Calculations on CaLa4Te5 in I4/mmm, No. 139 with PBEsol + spin-orbit coupling yield a superconducting temperature at other mu star (0.10) of 0.23 K and a superconducting temperature at other mu star (0.16) of 0.00 K.